DFT results

ThMnCoSn2 in P4/nmm, (110) surface by r2SCAN → surface energy γ 1.14 J m-2